First-principles data

Formula, Functional, Remark, Result
the reaction Ru(CH2CHCHCH2)* → Ru* + CH2CHCHCH2* on Ru(10-11), harmonic transition-state theory on RPBE//rev-vdW-DF2, -, "log₁₀ of the forward rate constant kf (s⁻¹) at 200 °C 7.7; log₁₀ of the forward rate constant kf (s⁻¹) at 300 °C 8.6; log₁₀ of the forward rate constant kf (s⁻¹) at 400 °C 9.1; log10 of the reverse rate coefficient in s⁻¹ per surface site at 300 °C, for unit coverages of the reacting species 9.1"
the reaction cyclo[CCH(O)CH2CH2CCHCHCH]* → cyclo[C(O)CCHCHCHCCH2CH2]* + H* on Rh(211), harmonic transition-state theory on r2SCAN+rVV10//rev-vdW-DF2, the same calculation in rev-vdW-DF2 missed its lab check on barriers; the slab's lower magnetic state isn't used, "log₁₀ of the forward rate constant kf (s⁻¹) at 200 °C 9.4; log₁₀ of the forward rate constant kf (s⁻¹) at 300 °C 10.2; log₁₀ of the forward rate constant kf (s⁻¹) at 400 °C 10.7; log10 of the reverse rate coefficient in s⁻¹ per surface site at 300 °C, for unit coverages of the reacting species 5.7"
"cleavage of hydrogen from surface-bound CH2NH2, with CHNH2 and H both staying adsorbed, on Al3Ti(110) terminated by aluminum", harmonic transition-state theory on rev-vdW-DF2, this method missed its lab check on barriers, "log₁₀ of the forward rate constant kf (s⁻¹) at 200 °C 3.9; log₁₀ of the forward rate constant kf (s⁻¹) at 300 °C 5.5; log₁₀ of the forward rate constant kf (s⁻¹) at 400 °C 6.6; log10 of the reverse rate coefficient in s⁻¹ per surface site at 300 °C, for unit coverages of the reacting species 10.6"
reaction Mo(CH2CHCH2)Cp(CO)2* → MoCp(CO)2* + CH2CHCH2* on Mo(321), harmonic transition-state theory on r2SCAN+rVV10//rev-vdW-DF2, "the same calculation in rev-vdW-DF2 missed its lab check on barriers; the barrier may be far too high, as the path may not begin at the reactant's lowest pose; no saddle was found on the path", "log₁₀ of the forward rate constant kf (s⁻¹) at 200 °C 1.9; log₁₀ of the forward rate constant kf (s⁻¹) at 300 °C 4.0; log₁₀ of the forward rate constant kf (s⁻¹) at 400 °C 5.5; log10 of the reverse rate coefficient in s⁻¹ per surface site at 300 °C, for unit coverages of the reacting species -7.2; log10 of the reactive sticking coefficient at 300 °C 0.0"